Simulation summary

(100)-oriented TiBiTlO4 surface in No. 14, against: CdTe; band alignment (HSE06, as a correction to r2SCAN); HSE06 conduction band offset relative to CdTe 2.55 eV; HSE06 valence band offset (hole barrier) from CdTe -0.43 eV; barrier height min(Φe, Φh) from CdTe at the HSE06 level -0.43 eV